According to SevenNet-0 (machine-learned potential), cubic TiPtNiMg (F-43m, no. 216) has a bulk modulus of 149 GPa.